First-principles data

DFT (r2SCAN) predicts that Mg1 P1 Rh2 [Pnma] has a volume-normalised absorption cross-section of a small spherical particle in water over 400–700 nm of 19 μm²/μm³ and a volume-normalised absorption cross-section of a small spherical particle in water over 700–1350 nm of 5.9 μm²/μm³. DFT (r2SCAN) predicts that Au2 La1 Zn6 [P4/mmm] has a volume-normalised absorption cross-section of a small spherical particle in water over 400–700 nm of 12 μm²/μm³ and a volume-normalised absorption cross-section of a small spherical particle in water over 700–1350 nm of 4.4 μm²/μm³. DFT (r2SCAN) gives Pt1 Sb1 Sn1 [P21/c] a volume-normalised absorption cross-section of a small spherical particle in water over 400–700 nm of 9.6 μm²/μm³ and a volume-normalised absorption cross-section of a small spherical particle in water over 700–1350 nm of 6.3 μm²/μm³. r²SCAN+rVV10 predicts that Bi3 Ca7 N2 [Cmmm] has a volume-normalised absorption cross-section of a small spherical particle in water over 400–700 nm of 7.2 μm²/μm³ and a volume-normalised absorption cross-section of a small spherical particle in water over 700–1350 nm of 6.4 μm²/μm³.